Computed values

Calculations on Ge₂SeSnTe₂ (I4/mmm) with PBEsol (remark: without LO-TO splitting) yield a highest optical phonon frequency at Γ of 117 cm-1.
Calculations on O₂Se (P4₂/mbc) (-2.4% uniaxial strain along [100]) with PBE0 yield a theoretical minimum direct band gap of 5.967 eV and a median photon energy of the optical transitions of 9.441 eV.